C18H36La2O18S6 in P-1 was studied in r2SCAN+rVV10, where its 5d orbital population per La atom (occupied states) equals 1.1, its occupied La 5d band centre relative to the VBM equals -4.72 eV, its 4f orbital population per La atom (occupied states) equals 0.2, its occupied La 4f band centre relative to the VBM equals -3.44 eV, its 1s orbital population per H atom (occupied states) equals 0.6 and its occupied H 1s band centre relative to the VBM equals -6.30 eV.
Within DFT-r2SCAN, NbNi6In in P4/mmm is found to have a 5p orbital population per In atom (occupied states) of 2.5 and a band center ε_5p − EF of occupied In states of -4.18 eV.
Within DFT-r2SCAN, La3Co3Ag in P63/m is found to have a 5d orbital population per La atom (occupied states) of 2.4, a band center ε_5d − EF of occupied La states of -1.60 eV, a 4f orbital population per La atom (occupied states) of 0.2, a band center ε_4f − EF of occupied La states of -1.38 eV, a 3d orbital population per Co atom (occupied states) of 7.8 and a band center ε_3d − EF of occupied Co states of -2.10 eV.
Within r2SCAN+rVV10, W₃MoTe₄Se₄ in P3m1 is found to have a 5p orbital population per Te atom (occupied states) of 4.1, an occupied Te 5p band centre relative to the VBM of -3.36 eV, a 4p orbital population per Se atom (occupied states) of 4.2 and an occupied Se 4p band centre relative to the VBM of -3.95 eV.
Ba₂Ag₅In₅ in Amm2 was studied in DFT-r2SCAN, where its 5p orbital population per Ba atom (occupied states) equals 6.0, its band center ε_5p − EF of occupied Ba states equals -14.23 eV, its 4d orbital population per Ag atom (occupied states) equals 9.8, its band center ε_4d − EF of occupied Ag states equals -5.05 eV, its 5s orbital population per In atom (occupied states) equals 1.2 and its band center ε_5s − EF of occupied In states equals -5.80 eV.
Within DFT-r2SCAN, Dy2Te4O11 in C2/c is found to have a 2p orbital population per O atom (occupied states) of 5.0 and an occupied O 2p band centre relative to the VBM of -2.63 eV.
Within r2SCAN+rVV10, ZnAuTe₂ in I4̄2d is found to have a 3d orbital population per Zn atom (occupied states) of 10, a band center ε_3d − EF of occupied Zn states of -7.11 eV, a 5d orbital population per Au atom (occupied states) of 9.7, a band center ε_5d − EF of occupied Au states of -4.10 eV, a 5s orbital population per Te atom (occupied states) of 1.9 and a band center ε_5s − EF of occupied Te states of -11.48 eV.
Within DFT-r2SCAN, ZrRhCuAl in F-43m is found to have a 3p orbital population per Al atom (occupied states) of 2.5 and a band center ε_3p − EF of occupied Al states of -3.13 eV.